{"compound": "Br loss from SiBrI* to give SiI* and Br* on the Si-terminated (210) facet of HfSi (axis convention b < c < a)", "method": "harmonic transition-state theory on rev-vdW-DF2", "remark": "this method missed its lab check on barriers", "log10 of the forward rate constant in s⁻¹ (200 °C)": 11.5, "log10 of the forward rate constant in s⁻¹ (300 °C)": 11.7, "log10 of the forward rate constant in s⁻¹ (400 °C)": 11.9, "log10 of the backward rate constant in s⁻¹ (300 °C, per site at unit coverages)": 10.2}